Calculations on Co in dilute solid solution in orthorhombic dinickel silicide with DFT (r2SCAN) (remark: it replaces Ni; with a chemical potential of -0.64 eV for the replaced atom) yield a heat of solution from its element of -0.36 eV.
Calculations on Au in dilute solid solution in L12 titanium trialuminide in Pm3̄m, No. 221 with DFT (r2SCAN) (remark: it replaces Al; with a chemical potential of -0.22 eV for the replaced atom) yield a heat of solution from its element of -1.20 eV.
With DFT (r2SCAN), we obtain for a dilute Te solute in IrO2 in P42/mnm (remark: it replaces Ir; with a chemical potential of -0.65 eV for the replaced atom) a heat of solution from its element of 0.34 eV.
Calculations on a dilute Mn solute in Ni2P in P-62m with DFT (r2SCAN) (remark: it replaces Ni; with a chemical potential of -0.44 eV for the replaced atom) yield a heat of solution from its element of -0.89 eV.
Calculations on Cr in dilute solid solution in AlN₄Ti₃ in Pm3̄m, No. 221 with DFT (r2SCAN) (remark: it replaces Al; with a chemical potential of -2.23 eV for the replaced atom) yield a heat of solution from its element of -2.49 eV.
With DFT (r2SCAN), we obtain for Si in dilute solid solution in dichromium nitride in P3̄1m, No. 162 (remark: it replaces Cr; with a chemical potential of 0.0 eV for the replaced atom) a heat of solution from its element of 1.45 eV.
Calculations on Al in dilute solid solution in NiAs-type platinum monobismuthide with DFT (r2SCAN) (remark: it replaces Bi; with a chemical potential of -0.56 eV for the replaced atom) yield a heat of solution from its element of -1.42 eV.
With DFT (r2SCAN), we obtain for Al in dilute solid solution in ε-Ag₃Sn (remark: it replaces Sn; with a chemical potential of 0.0 eV for the replaced atom) a heat of solution from its element of -0.07 eV.
With r2SCAN+rVV10, we obtain for Bi in dilute solid solution in rhombohedral antimony in R3̄m, No. 166 (remark: it replaces Sb) a heat of solution from its element of 0.03 eV, a heat of solution at saturation of 0.06 eV and a change of volume of 1.4 Å³ per solute atom.
Calculations on Pd in dilute solid solution in TiW₇ in P4/mmm, No. 123 with DFT (r2SCAN) (remark: it replaces W; with a chemical potential of -0.03 eV for the replaced atom) yield a heat of solution from its element of 1.07 eV.
With DFT (r2SCAN), we obtain for a dilute Ba solute in Co2FeAl in Fm-3m (remark: it replaces Al; with a chemical potential of -1.12 eV for the replaced atom) a heat of solution from its element of 5.80 eV.
Calculations on Ba in dilute solid solution in Ni₃Sn₄ in C2/m, No. 12 with DFT (r2SCAN) (remark: it replaces Sn; with a chemical potential of 0.0 eV for the replaced atom) yield a heat of solution from its element of 0.82 eV.